{"formula": "NbNF", "sg": "P4/mmm", "xc": "r²SCAN", "net magnetic moment [μB per atom]": 0.00}